Relaxed structures from a DFT study of a Ge vacancy near the interface of Al2O3 on Ge(001)

They can include metastable forms and reference structures, such as a clean host or a free molecule. Learned potentials proposed many of the starting structures, and made any amorphous part.

A periodic cell (Al52Ge95H4O90, charge -2), relaxed in r2SCAN:
241
Lattice="11.3521 0 0 0 11.3521 0 0.9681 0.4424 29.8057" pbc="T T T"
O 8.525 8.746 0.072
Ge 5.034 10.569 0.428
Ge 2.069 1.954 0.519
Ge 4.403 4.23 0.481
Ge 7.485 1.422 0.689
Ge 10.604 4.876 0.74
Ge 1.084 6.539 0.812
Ge 7.468 7.442 0.832
Ge 9.884 9.705 0.875
Ge 3.365 0.316 1.891
Ge 5.984 2.935 1.919
Ge 0.311 3.029 1.92
Ge 3.087 5.74 1.959
Ge 5.847 8.799 1.985
Ge 8.857 5.853 2.103
Ge 0.25 8.47 2.073
Ge 8.786 0.065 2.19
Ge 1.77 10.117 3.224
Ge 4.482 7.254 3.339
Ge 10.301 1.55 3.392
Ge 7.352 4.407 3.373
Ge 4.648 1.592 3.503
Ge 1.774 4.3 3.469
Ge 7.353 10 3.549
Ge 10.2 7.226 3.627
Ge 0.382 0.131 4.781
Ge 8.819 2.973 4.785
Ge 5.95 5.853 4.785
Ge 3.101 8.681 4.772
Ge 5.995 0.127 4.918
Ge 3.178 2.941 4.914
Ge 0.327 5.74 4.878
Ge 8.79 8.646 4.984
Ge 1.716 7.235 6.241
Ge 1.753 1.508 6.296
Ge 7.44 1.56 6.275
Ge 10.233 4.349 6.271
Ge 4.576 4.428 6.262
Ge 7.358 7.198 6.312
Ge 4.534 10.052 6.261
Ge 10.28 10.101 6.26
Ge 8.864 0.152 7.696
Ge 0.304 2.937 7.689
Ge 5.998 2.987 7.666
Ge 3.139 5.822 7.677
Ge 8.822 5.781 7.686
Ge 0.307 8.642 7.676
Ge 5.955 8.649 7.698
Ge 3.156 11.451 7.719
Ge 10.269 1.538 9.144
Ge 4.587 1.56 9.107
Ge 1.728 4.37 9.108
Ge 7.416 4.371 9.105
Ge 4.527 7.245 9.103
Ge 10.239 7.211 9.105
Ge 1.728 10.034 9.112
Ge 7.42 10.069 9.096
Ge 8.829 2.957 10.533
Ge 5.967 5.812 10.458
Ge 11.682 5.808 10.538
Ge 3.115 8.625 10.549
Ge 8.851 8.66 10.527
Ge 6.017 11.502 10.527
Ge 11.689 11.453 10.538
Ge 3.121 2.918 10.555
Ge 10.276 4.336 11.94
Ge 4.553 4.427 11.883
Ge 7.364 7.215 11.873
Ge 4.517 10.125 11.897
Ge 1.764 1.425 12.044
Ge 7.447 1.555 11.99
Ge 1.653 7.279 12.016
Ge 10.341 10.013 11.971
Ge 5.912 8.665 13.247
Ge 5.95 3.034 13.319
Ge 3.154 5.838 13.334
Ge 8.824 5.816 13.264
Ge 11.637 2.843 13.413
Ge 8.984 11.493 13.361
Ge 0.52 8.872 13.574
Ge 3.049 11.218 13.571
Ge 10.215 7.302 14.581
Ge 7.392 10.093 14.572
Ge 4.614 1.47 14.663
Ge 1.751 4.343 14.694
Ge 7.434 4.406 14.726
Ge 4.34 7.485 14.761
Ge 10.251 1.53 15.045
Ge 2.687 9.495 15.809
Ge 6.431 0.491 15.917
Ge 11.487 5.726 15.867
Ge 6.151 6.188 15.941
Ge 8.604 8.563 15.984
Ge 3.113 2.801 16.094
Ge 7.851 2.503 16.386
Ge 0.853 11.57 16.618
O 7.394 7.314 16.655
H 10.629 4.788 16.752
O 0.973 6.911 16.867
O 1.831 1.883 17.143
O 3.71 9.655 17.245
H 5.99 11.521 17.33
O 6.364 3.146 17.372
O 9.11 9.466 17.374
O 3.591 3.589 17.637
O 5.759 5.873 17.694
O 8.678 2.313 18.048
O 6.476 9.227 18.22
O 11.749 10.968 18.174
Al 5.219 4.258 18.362
Al 6.552 7.406 18.49
Al 1.833 3.12 18.565
Al 0.885 6.73 18.57
Al 4.746 9.312 18.573
O 1.603 5.038 18.856
Al 7.025 2.412 18.977
O 11.405 3.003 19.003
Al 8.335 9.374 18.966
O 5.767 1.27 19.228
O 1.3 8.253 19.264
O 10.68 6.167 19.378
O 8.074 7.583 19.398
O 4.932 7.757 19.444
Al 11.711 9.701 19.416
Al 9.851 2.206 19.518
O 6.582 3.959 19.716
O 4.338 4.795 19.811
O 10.051 9.127 19.838
O 4.443 10.414 19.937
Al 11.208 4.55 20.026
O 7.718 10.657 20.057
O 2.494 2.991 20.227
Al 6.027 11.277 20.211
O 8.087 1.889 20.345
Al 2.677 4.907 20.329
Al 9.73 7.408 20.319
O 10.242 0.691 20.568
O 9.758 3.724 20.679
O 1.348 10.665 20.735
Al 5.596 4.45 21.105
O 2.932 6.55 21.085
Al 4.464 7.502 21.145
Al 3.09 10.475 21.087
Al 8.541 0.322 21.346
O 1.04 4.938 21.323
Al 11.606 0.431 21.646
Al 8.385 3.13 21.589
O 5.638 6.173 21.618
O 11.149 7.38 21.733
O 8.751 6.966 21.825
Al 2.709 2.384 21.87
Al 1.371 6.605 21.916
O 3.436 0.652 22.029
O 3.509 8.977 21.987
O 6.258 11.524 21.996
O 4.559 3.322 22.057
O 6.257 8.549 22.094
O 0.954 1.885 22.328
O 7.241 4.227 22.332
Al 7.043 7.004 22.261
O 8.789 1.686 22.573
O 8.498 10.355 22.687
Al 4.899 0.6 23.058
Al 10.02 7.105 23.051
Al 6.759 9.888 23.103
O 11.254 10.892 23.162
O 2.57 3.238 23.502
O 1.71 6.711 23.584
Al 3.853 9.055 23.738
Al 4.291 3.463 23.801
O 7.356 6.45 23.943
O 5.1 10.379 23.87
Al 0.888 2.687 24.043
Al 9.748 10.253 23.977
Al 7.101 4.592 24.089
O 10.368 5.789 24.234
O 9.983 8.456 24.183
O 4.83 1.834 24.308
Al 8.853 1.837 24.28
O 10.285 2.891 24.435
O 4.434 7.607 24.41
O 5.295 4.774 24.523
O 7.365 2.767 24.58
O 2.579 10.007 24.626
Al 1.04 10.908 24.552
Al 12.122 5.925 24.714
O 7.134 9.126 24.839
O 9.018 11.575 25.006
O 1.308 1.228 25.055
O 0.866 4.238 25.177
Al 9.928 4.402 25.39
Al 4.901 6.339 25.439
Al 7.635 7.471 25.365
O 11.211 10.063 25.585
O 8.149 4.721 25.669
Al 10.709 8.252 25.938
Al 5.167 1.473 26.049
O 12.01 6.974 26.14
O 6.57 11.733 26.187
Al 7.296 3.248 26.332
Al 6.415 9.974 26.273
Al 3.24 10.135 26.35
O 3.717 0.573 26.445
O 9.036 7.636 26.412
O 6.341 6.877 26.47
O 2.759 3.089 26.654
O 3.769 5.872 26.718
Al 8.385 11.681 26.744
Al 2.118 1.433 26.757
O 5.646 2.983 26.818
O 8.495 2.151 26.936
Al 0.906 3.835 26.952
O 10.444 4.053 27.047
O 2.749 8.501 26.959
O 4.872 9.596 26.954
O 1.691 10.965 27.222
Al 2.14 6.827 27.266
O 7.909 9.961 27.33
Al 11.261 10.568 27.437
O 11.932 2.164 27.488
Al 3.463 4.34 27.611
O 9.98 11.742 27.578
O 10.707 8.901 27.654
Al 10.135 2.275 27.771
O 1.772 5.082 27.859
Al 8.977 8.663 27.952
Al 6.4 6.816 28.277
Al 3.88 8.607 28.426
O 6.249 5.179 28.87
O 8.002 7.451 28.899
H 5.559 10.521 28.882
O 2.612 1.355 28.981
O 2.551 7.316 28.968
Al 2.135 11.034 28.992
O 5.249 7.783 29.058
H 10.994 5.048 29.172
O 11.771 10.787 29.3
O 9.62 2.596 29.439
O 3.96 3.769 29.354
O 3.298 9.913 29.446
O 7.334 0.741 29.658

A periodic cell (Al52Ge95H4O90, charge -2), relaxed in r2SCAN:
241
Lattice="11.3521 0 0 0 11.3521 0 0.9681 0.4424 29.8057" pbc="T T T"
O 8.527 8.755 0.069
Ge 5.039 10.58 0.447
Ge 2.069 1.96 0.516
Ge 4.404 4.241 0.482
Ge 7.482 1.435 0.707
Ge 10.61 4.893 0.761
Ge 1.089 6.559 0.817
Ge 7.47 7.453 0.837
Ge 9.882 9.715 0.882
Ge 3.367 0.331 1.903
Ge 0.319 3.042 1.933
Ge 5.986 2.954 1.933
Ge 3.093 5.758 1.966
Ge 5.856 8.813 2.002
Ge 8.862 5.872 2.121
Ge 0.253 8.487 2.088
Ge 8.792 0.081 2.202
Ge 1.774 10.136 3.245
Ge 10.309 1.566 3.408
Ge 7.357 4.427 3.393
Ge 4.488 7.27 3.355
Ge 4.651 1.611 3.518
Ge 1.782 4.32 3.482
Ge 10.205 7.245 3.647
Ge 7.362 10.016 3.565
Ge 0.391 0.153 4.804
Ge 8.829 2.992 4.804
Ge 5.957 5.875 4.809
Ge 3.112 8.701 4.792
Ge 6.005 0.147 4.932
Ge 3.187 2.966 4.933
Ge 0.337 5.761 4.9
Ge 8.797 8.668 5.006
Ge 1.764 1.536 6.321
Ge 7.451 1.58 6.295
Ge 10.243 4.369 6.297
Ge 4.585 4.45 6.288
Ge 7.363 7.224 6.34
Ge 1.727 7.261 6.266
Ge 4.549 10.074 6.286
Ge 10.288 10.124 6.284
Ge 3.173 0.128 7.743
Ge 8.879 0.178 7.722
Ge 0.318 2.961 7.724
Ge 6.012 3.009 7.689
Ge 3.15 5.848 7.706
Ge 8.829 5.807 7.708
Ge 0.317 8.671 7.703
Ge 5.969 8.68 7.738
Ge 4.605 1.586 9.136
Ge 1.74 4.402 9.147
Ge 7.426 4.396 9.13
Ge 10.247 7.239 9.129
Ge 4.537 7.27 9.141
Ge 1.736 10.075 9.139
Ge 7.446 10.103 9.138
Ge 10.281 1.561 9.183
Ge 5.981 5.832 10.492
Ge 6.052 0.199 10.562
Ge 3.145 2.952 10.587
Ge 8.847 2.993 10.56
Ge 11.675 5.836 10.571
Ge 3.109 8.659 10.572
Ge 8.882 8.687 10.572
Ge 0.359 11.488 10.592
Ge 4.574 4.445 11.933
Ge 7.394 7.229 11.901
Ge 4.559 10.127 11.89
Ge 7.479 1.611 12.039
Ge 10.287 4.364 11.993
Ge 1.662 7.293 12.046
Ge 10.365 10.056 12.041
Ge 1.763 1.503 12.1
Ge 8.812 5.817 13.319
Ge 5.926 8.66 13.253
Ge 5.998 3.095 13.385
Ge 3.164 5.871 13.354
Ge 9.005 11.546 13.402
Ge 11.651 2.924 13.501
Ge 3.198 11.359 13.529
Ge 0.476 8.806 13.648
Ge 7.316 10.202 14.524
Ge 4.743 1.48 14.739
Ge 10.181 7.26 14.714
Ge 1.765 4.452 14.796
Ge 4.256 7.583 14.752
Ge 7.45 4.462 14.868
Ge 10.265 1.571 15.097
Ge 2.524 9.743 15.499
Ge 8.508 8.658 15.924
Ge 6.058 6.296 15.969
Ge 3.174 2.843 16.061
Ge 11.521 5.801 16.098
Ge 6.324 0.309 16.214
Ge 7.83 2.362 16.347
Ge 0.854 0.285 16.472
O 7.118 7.623 16.697
H 10.672 4.827 16.936
O 1.886 1.851 17.048
O 3.557 9.65 16.999
O 0.879 7.092 17.086
O 9.04 9.569 17.327
O 6.321 3.082 17.419
O 3.671 3.51 17.641
O 5.755 5.922 17.748
O 8.644 2.234 18.05
O 11.753 11.146 18.098
Al 5.213 4.274 18.348
H 5.138 0.982 18.52
Al 6.339 7.598 18.501
Al 1.782 2.93 18.555
Al 3.589 9.086 18.624
O 6.375 9.424 18.605
Al 11.876 7.425 18.716
O 1.5 4.717 18.768
Al 8.18 9.414 18.815
Al 7.027 2.372 18.945
O 11.374 2.762 18.986
O 1.843 8.706 19.069
O 5.842 0.992 19.18
O 8.081 7.667 19.328
O 4.635 7.78 19.331
Al 11.923 9.986 19.35
O 10.739 6.161 19.396
Al 9.805 2.107 19.49
O 10.682 8.695 19.472
O 6.491 3.862 19.744
Al 11.26 4.452 19.835
O 4.286 4.811 19.797
O 4.142 10.378 19.792
Al 6.043 10.687 19.936
O 7.917 10.604 20.054
O 2.539 2.824 20.192
Al 2.583 4.812 20.172
O 7.994 1.857 20.347
Al 9.676 7.323 20.273
O 9.712 3.71 20.534
O 10.183 0.64 20.599
O 1.321 10.776 20.79
O 2.718 6.535 20.902
Al 4.256 7.421 21.047
Al 5.525 4.456 21.098
Al 3.051 10.507 21.155
O 1.009 4.762 21.259
Al 8.415 0.344 21.376
Al 8.352 3.17 21.513
O 5.539 6.217 21.563
Al 11.531 0.496 21.701
O 8.712 6.962 21.778
O 11.134 7.288 21.76
O 6.24 11.374 21.795
Al 2.684 2.377 21.886
Al 1.286 6.386 21.922
O 6.326 8.581 22.008
O 3.488 8.945 21.972
O 3.429 0.653 22.063
O 4.54 3.316 22.052
Al 6.986 7.002 22.227
O 7.224 4.283 22.293
O 0.922 1.918 22.365
O 8.743 1.741 22.552
O 8.488 10.391 22.725
Al 4.971 0.589 22.945
Al 9.963 7.084 23.049
Al 6.772 9.866 23.081
O 11.245 10.903 23.184
O 2.581 3.209 23.537
O 1.784 6.507 23.542
Al 3.875 9.06 23.723
Al 4.303 3.436 23.801
O 5.124 10.383 23.81
O 7.354 6.462 23.908
Al 9.745 10.264 24.003
Al 0.886 2.691 24.074
Al 7.102 4.6 24.071
O 4.895 1.8 24.239
O 10.361 5.786 24.236
O 9.967 8.453 24.164
Al 8.849 1.857 24.261
O 10.278 2.894 24.44
O 4.45 7.61 24.392
O 5.295 4.776 24.499
O 7.369 2.792 24.564
O 2.584 10.002 24.609
Al 1.042 10.911 24.565
Al 12.12 5.903 24.719
O 7.126 9.114 24.831
O 9.021 11.604 25.006
O 1.294 1.227 25.077
O 0.842 4.227 25.201
Al 9.922 4.399 25.4
Al 4.891 6.335 25.429
Al 7.628 7.462 25.356
O 11.197 10.06 25.58
O 8.141 4.74 25.66
Al 10.699 8.252 25.93
Al 5.174 1.456 25.999
O 12.022 6.995 26.105
O 6.576 11.727 26.168
Al 7.286 3.26 26.322
Al 6.424 9.97 26.269
Al 3.243 10.143 26.34
O 3.712 0.583 26.412
O 9.03 7.637 26.404
O 6.336 6.866 26.458
O 2.741 3.098 26.672
O 3.758 5.875 26.707
Al 8.382 11.694 26.74
Al 2.116 1.439 26.775
O 5.63 2.975 26.769
O 8.479 2.164 26.942
O 2.753 8.507 26.948
O 4.874 9.604 26.936
Al 0.893 3.836 26.976
O 10.429 4.057 27.06
O 1.69 10.964 27.218
Al 2.137 6.839 27.263
O 7.916 9.964 27.321
Al 11.256 10.57 27.444
O 11.921 2.167 27.508
Al 3.448 4.353 27.616
O 10.707 8.897 27.647
O 9.975 11.747 27.577
Al 10.122 2.28 27.782
O 1.757 5.102 27.856
Al 8.977 8.665 27.953
Al 6.403 6.813 28.269
Al 3.88 8.613 28.419
O 6.244 5.177 28.858
O 8.002 7.455 28.899
H 5.568 10.525 28.901
O 2.616 1.356 28.973
O 2.547 7.33 28.965
O 5.25 7.785 29.037
Al 2.135 11.035 28.993
H 10.996 5.065 29.194
O 11.77 10.785 29.297
O 9.614 2.602 29.447
O 3.955 3.782 29.351
O 3.305 9.92 29.436
O 7.335 0.754 29.672

A periodic cell (Al52Ge95H4O90, charge -2), relaxed in r2SCAN:
241
Lattice="11.3521 0 0 0 11.3521 0 0.9681 0.4424 29.8057" pbc="T T T"
O 8.509 8.752 0.067
Ge 5.017 10.581 0.419
Ge 2.051 1.96 0.515
Ge 4.389 4.235 0.48
Ge 7.469 1.43 0.684
Ge 10.586 4.888 0.735
Ge 1.069 6.548 0.81
Ge 7.452 7.45 0.832
Ge 9.867 9.711 0.874
Ge 3.347 0.326 1.884
Ge 5.969 2.943 1.914
Ge 0.289 3.038 1.912
Ge 3.07 5.747 1.956
Ge 5.826 8.81 1.976
Ge 8.841 5.863 2.101
Ge 0.233 8.479 2.069
Ge 8.766 0.073 2.184
Ge 1.747 10.132 3.216
Ge 4.46 7.266 3.332
Ge 10.277 1.562 3.385
Ge 7.332 4.419 3.366
Ge 4.627 1.603 3.496
Ge 1.752 4.311 3.463
Ge 7.33 10.011 3.542
Ge 10.182 7.24 3.623
Ge 0.356 0.144 4.773
Ge 8.795 2.986 4.78
Ge 5.928 5.865 4.777
Ge 3.076 8.695 4.761
Ge 5.971 0.138 4.91
Ge 3.155 2.953 4.907
Ge 0.309 5.756 4.873
Ge 8.769 8.659 4.976
Ge 1.693 7.257 6.238
Ge 4.507 10.062 6.249
Ge 1.726 1.522 6.285
Ge 7.41 1.576 6.268
Ge 4.553 4.442 6.254
Ge 10.211 4.367 6.258
Ge 7.337 7.21 6.301
Ge 10.251 10.121 6.256
Ge 8.827 0.17 7.69
Ge 0.279 2.958 7.674
Ge 5.97 3.001 7.664
Ge 3.123 5.844 7.668
Ge 8.801 5.796 7.675
Ge 0.279 8.664 7.67
Ge 5.931 8.661 7.683
Ge 3.126 11.461 7.702
Ge 4.551 1.564 9.093
Ge 10.233 1.567 9.122
Ge 1.704 4.398 9.087
Ge 7.396 4.389 9.096
Ge 10.207 7.234 9.097
Ge 4.519 7.259 9.1
Ge 1.698 10.058 9.106
Ge 7.378 10.084 9.089
Ge 3.094 2.943 10.524
Ge 8.799 2.977 10.529
Ge 5.969 5.833 10.464
Ge 11.66 5.832 10.519
Ge 3.099 8.643 10.529
Ge 8.807 8.677 10.519
Ge 5.961 11.499 10.527
Ge 11.656 11.504 10.513
Ge 4.552 4.418 11.848
Ge 10.246 4.378 11.924
Ge 7.343 7.244 11.912
Ge 10.301 10.051 11.923
Ge 4.437 10.152 11.923
Ge 1.747 1.467 12.014
Ge 7.397 1.565 11.965
Ge 1.641 7.301 11.991
Ge 5.915 3.022 13.321
Ge 3.158 5.83 13.276
Ge 8.844 5.843 13.302
Ge 5.848 8.687 13.266
Ge 8.934 11.507 13.334
Ge 11.593 2.881 13.391
Ge 0.534 8.974 13.502
Ge 2.863 11.19 13.57
Ge 4.544 1.425 14.615
Ge 10.255 7.4 14.566
Ge 7.356 10.098 14.569
Ge 1.775 4.348 14.659
Ge 7.45 4.373 14.713
Ge 4.359 7.381 14.771
Ge 10.18 1.562 15.01
Ge 11.664 5.894 15.821
Ge 6.369 0.481 15.909
Ge 6.196 6.137 15.937
Ge 8.591 8.579 15.979
Ge 3.12 2.801 16.09
Ge 2.452 8.749 16.158
Ge 7.833 2.467 16.385
O 7.428 7.284 16.647
Ge 0.838 11.59 16.605
H 10.877 5.112 16.897
O 1.306 7.052 16.867
O 1.819 1.91 17.14
H 5.893 11.468 17.302
O 6.366 3.136 17.383
O 9.093 9.481 17.374
O 3.515 9.188 17.476
O 3.598 3.593 17.636
O 5.776 5.858 17.694
O 8.678 2.295 18.048
O 6.447 9.178 18.21
O 11.777 10.968 18.17
Al 5.227 4.25 18.369
Al 6.582 7.364 18.497
Al 1.844 3.134 18.558
Al 0.943 6.743 18.584
Al 4.739 9.187 18.663
O 1.64 5.064 18.837
Al 7.028 2.404 18.984
O 11.408 3.029 18.99
Al 8.33 9.366 18.965
O 5.756 1.278 19.246
O 10.711 6.186 19.344
O 1.271 8.267 19.297
O 8.106 7.574 19.386
Al 11.702 9.728 19.437
Al 9.857 2.207 19.508
O 5.025 7.679 19.55
O 6.598 3.956 19.724
O 4.352 4.781 19.825
O 10.045 9.145 19.844
O 4.442 10.386 19.941
Al 11.203 4.561 20.018
O 7.703 10.647 20.047
O 2.49 3.001 20.228
Al 6.014 11.271 20.206
O 8.093 1.879 20.348
Al 2.691 4.913 20.333
Al 9.75 7.417 20.315
O 10.25 0.688 20.558
O 9.76 3.727 20.671
O 1.347 10.67 20.749
Al 5.607 4.425 21.118
O 2.95 6.548 21.105
Al 3.088 10.463 21.098
Al 4.504 7.481 21.233
O 1.04 4.954 21.301
Al 8.539 11.661 21.338
Al 8.4 3.117 21.593
Al 11.604 0.438 21.656
O 5.639 6.121 21.695
O 11.146 7.377 21.727
O 8.756 6.96 21.817
Al 2.718 2.382 21.868
Al 1.376 6.613 21.915
O 3.438 0.646 22.027
O 3.506 8.973 22.007
O 6.254 11.504 21.994
O 4.569 3.29 22.061
O 6.24 8.511 22.112
O 0.957 1.89 22.33
O 7.261 4.208 22.342
Al 7.056 6.975 22.276
O 8.803 1.668 22.573
O 8.492 10.337 22.679
Al 4.9 0.593 23.061
Al 10.019 7.098 23.051
Al 6.751 9.87 23.102
O 11.249 10.895 23.167
O 2.575 3.241 23.499
O 1.698 6.715 23.584
Al 4.296 3.452 23.805
Al 3.844 9.055 23.757
O 5.099 10.371 23.875
Al 0.894 2.687 24.047
O 7.38 6.436 23.952
Al 9.742 10.245 23.975
Al 7.106 4.579 24.095
O 10.366 5.78 24.232
O 9.983 8.449 24.181
O 4.826 1.821 24.314
Al 8.854 1.827 24.281
O 10.284 2.886 24.435
O 4.428 7.593 24.4
O 5.3 4.764 24.526
O 7.365 2.753 24.581
O 2.573 10.01 24.635
Al 1.034 10.909 24.56
Al 12.117 5.921 24.716
O 7.133 9.116 24.837
O 9.012 11.564 25.004
O 1.309 1.229 25.059
O 0.867 4.235 25.176
Al 9.923 4.395 25.39
Al 4.899 6.332 25.439
Al 7.638 7.464 25.37
O 11.206 10.059 25.588
O 8.146 4.708 25.675
Al 10.708 8.25 25.941
Al 5.164 1.464 26.056
O 12.005 6.971 26.14
O 6.568 11.725 26.188
Al 7.293 3.236 26.334
Al 6.412 9.967 26.271
O 9.037 7.631 26.415
Al 3.233 10.137 26.359
O 3.713 0.57 26.455
O 6.338 6.873 26.468
O 2.755 3.089 26.657
O 3.763 5.869 26.716
Al 8.382 11.673 26.745
Al 2.116 1.433 26.77
O 5.645 2.974 26.821
O 8.495 2.143 26.932
O 4.867 9.589 26.947
Al 0.902 3.832 26.953
O 10.441 4.05 27.045
O 2.744 8.498 26.955
O 1.684 10.962 27.225
Al 2.133 6.826 27.267
O 7.907 9.953 27.327
Al 11.257 10.563 27.442
O 11.926 2.163 27.491
Al 3.455 4.342 27.613
O 9.976 11.736 27.58
O 10.707 8.896 27.658
Al 10.13 2.271 27.773
O 1.764 5.082 27.858
Al 8.976 8.659 27.957
Al 6.394 6.814 28.276
Al 3.874 8.603 28.425
O 6.234 5.178 28.865
O 7.995 7.447 28.899
H 5.544 10.534 28.872
O 2.604 1.355 28.974
O 2.544 7.316 28.966
Al 2.127 11.034 28.997
O 5.244 7.784 29.055
H 10.976 5.066 29.164
O 11.763 10.789 29.301
O 9.608 2.6 29.435
O 3.947 3.772 29.352
O 3.294 9.913 29.439
O 7.318 0.752 29.647
